Simulation summary

crystal & symmetry & method & remark & electron effective mass m* [m₀] \\
\hline
ZrSiC2 & P3m1, trigonal & GGA-PBEsol & doubtful & 0.23 \\